Calculated properties

Ca4Tl2O5 in P-3m1 / r2SCAN+rVV10 / formation energy per atom -2.58 eV per atom
Cu3K4O6 in Cm / r²SCAN / formation energy per atom -1.20 eV per atom
TaZrScB6 in R3m / r²SCAN / formation energy per atom -0.99 eV per atom
RhMgLiCl6 in R3 / r²SCAN / formation energy per atom -1.58 eV per atom
D022 Ni3Ta in I4/mmm / PBE / formation energy per atom -0.37 eV per atom
In2PbS4 in Pnma / r2SCAN+rVV10 / formation energy per atom -0.77 eV per atom
CuLuO2 in P63/mmc / r²SCAN / formation energy per atom -2.58 eV per atom
AuBiSCl2 in Cmcm / r2SCAN+rVV10 / formation energy per atom -0.69 eV per atom
HgCuCsSe2 in Cccm / r2SCAN+rVV10 / formation energy per atom -0.61 eV per atom
IrSbTe in P213 / r²SCAN / formation energy per atom -0.48 eV per atom
stannite SnZnAg2Te4 / r2SCAN+rVV10 / formation energy per atom -0.21 eV per atom
RbBr2F in P4/mmm / r2SCAN+rVV10 / formation energy per atom -1.48 eV per atom